Computed values

Compound	Space group	Case	Theory	Remark	Result
α-Al$_2$O$_3$	-	carbon-on-aluminum substitution neighboring an aluminum vacancy	DFT-r2SCAN	C_Al–v_Al(-4) may not be converged; v_Al can rearrange into a lower defect	binding energy (energy released on pairing) for (C$_\text{Al}$–V$_\text{Al}$)′′′′ formed from C$_\text{Al}$′ + V$_\text{Al}$′′′ -0.39 eV
wurtzite AlN	-	boron-on-aluminum substitution neighboring a gallium-on-aluminum substitution	DFT-HSE06	-	binding energy (energy released on pairing) for Fermi level at the valence band maximum 0.06 eV; binding energy (energy released on pairing) for Fermi level in the middle of the gap 0.07 eV; binding energy (energy released on pairing) for Fermi level at the conduction band minimum 0.07 eV; binding energy (energy released on pairing) for neutral defects 0.07 eV
zircon-type ZrSiO$_4$	-	nitrogen-on-oxygen substitution neighboring a nitrogen-on-oxygen substitution	PBE0	-	binding energy (energy released on pairing) for (N$_\text{O}$–N$_\text{O}$)$^{•}$ formed from N$_\text{O}^{×}$ + N$_\text{O}^{•}$ 2.50 eV; binding energy (energy released on pairing) for (N$_\text{O}$–N$_\text{O}$)$^{×}$ formed from N$_\text{O}^{×}$ + N$_\text{O}^{×}$ 1.41 eV; binding energy (energy released on pairing) for (N$_\text{O}$–N$_\text{O}$)′′ formed from N$_\text{O}$′ + N$_\text{O}$′ -0.34 eV
monoclinic HfO$_2$	-	lanthanum-on-hafnium substitution neighboring a silicon-on-hafnium substitution	DFT-r2SCAN	some electrons of La_Hf–Si_Hf(-3) may be the host's own; some electrons of Si_Hf(-2) may be the host's own	binding energy (energy released on pairing) for (La$_\text{Hf}$–Si$_\text{Hf}$)′′′ formed from La$_\text{Hf}$′ + Si$_\text{Hf}$′′ 0.03 eV
zinc blende GaAs	-	nitrogen-on-arsenic substitution neighboring an oxygen-on-arsenic substitution	DFT-HSE06	the host may rearrange around N_As–O_As(-1); the host may rearrange around O_As(-1)	binding energy (energy released on pairing) for Fermi level at the conduction band minimum 0.40 eV
HfZrO4	Pc	W on Hf's site next to interstitial H, an ordered alloy	PBE0	some electrons of W_Hf–H_i(-5) may be the host's own; W_Hf–H_i(-5) may not be converged; the host may rearrange around W_Hf–H_i(-5); some electrons of W_Hf(-4) may be the host's own	binding energy (energy released on pairing) for (W$_\text{Hf}$–H$_\text{i}$)′′′′′ formed from W$_\text{Hf}$′′′′ + H$_\text{i}$′ 0.23 eV
zinc blende GaP	F-43m, no. 216	oxygen-on-phosphorus substitution neighboring an oxygen-on-phosphorus substitution	DFT-r2SCAN	-	binding energy (energy released on pairing) for (O$_\text{P}$–O$_\text{P}$)$^{••}$ formed from O$_\text{P}^{•}$ + O$_\text{P}^{•}$ -0.01 eV; binding energy (energy released on pairing) for (O$_\text{P}$–O$_\text{P}$)′′ formed from O$_\text{P}$′ + O$_\text{P}$′ 0.24 eV
low quartz (SiO$_2$)	-	magnesium-on-silicon substitution neighboring the lithium interstitial	DFT-HSE06	the host may rearrange around Mg_Si–Li_i(+2); the host may rearrange around Mg_Si(+1); a lower state of Mg_Si(+1) may be missing	binding energy (energy released on pairing) for (Mg$_\text{Si}$–Li$_\text{i}$)$^{••}$ formed from Mg$_\text{Si}^{•}$ + Li$_\text{i}^{•}$ 0.03 eV